Computed values

Formula; System; Functional; Remark; E_B(F 1s) − E_B(F 1s, F bonded to N in NF3 gas) [eV]
F-terminated amorphous Al2O3 (7.2 F nm⁻²); "F atom (bonded to Al of the surface; one of 2 alike) of reacted NF3 (split into NO (with O from the slab, with no bond to the surface) and 3 × F (on Al)), coverage 0.90 per nm²"; PBEsol ΔSCF on r2SCAN+rVV10 geometries; "not checked against measurements; one small patch, and a learned potential made the glass; the surface is metastable, as it has a lower form; other products may be lower; less sure, as electrons probably drifted into a level that the hole pulls down"; -2.98